formula & symmetry & functional & remark & energy relative to the Pm order with 33% unlike pairs [meV/atom] \\
\hline
monoclinic ordered Sc0.625Al0.375N & P2/m & TPSS & doubtful: it includes the strain energy of another functional's geometry & 6.444 \\